Calculated properties

Q: What does DFT-PBEsol give for the (100) surface of YCuO₃ [Pnma] (12.4 Å slab)?
A: The VBM depth below vacuum is 5.88 eV.

Q: What does SCAN+rVV10 give for an I substitutional on Te (I_Te) (3-fold site) in Ru₃Te₈ [R-3] (site fraction 1/24)?
A: The calculated electronic gap between occupied and empty levels is 0.000 eV.

Q: What does DFT-PBEsol give for ordered K₂Na₀.₅Li₀.₅BP₂ [Cm]?
A: The mass density is 1.831 g/cm³, the mean nearest-neighbour distance is 2.378 Å, the unit cell dimension a is 12.07 Å, the b is 4.868 Å, the c lattice constant is 11.89 Å and the β (conventional cell) is 120.5 deg.

Task: estimate the SevenNet-0 (machine-learned potential) result for Pd₃AgAu₄In₄ [P3m1].
Answer: C11 113.0 GPa, C12 123.6 GPa, C13 86.54 GPa, C33 127.2 GPa, C44 3.07 GPa and highest Γ-point phonon frequency of the simulation cell 153.7 1/cm